Computed values

| crystal | system | functional | remark | Cu 2p3/2 BE (vs. E$_F$, one-point calibration to experiment) [eV] | Cu 2p3/2 CLS relative to the substrate component [eV] |
|---|---|---|---|---|---|
| Cu(110) (clean surface) | surface Cu atom (bonded to 7 Cu, and to Cl and Mo of the adsorbate; level with the adsorbate-free surface's top heavy atom) beside the adsorbed product of the step MoO2Cl2 → MoO2Cl* + Cl*, 0.93 nm⁻² coverage | PBEsol ΔSCF on r2SCAN+rVV10 geometries | its lab check passed, but had no case like this; not fully relaxed in its magnetic state; the product may have lower forms | 932.75 | -0.06 |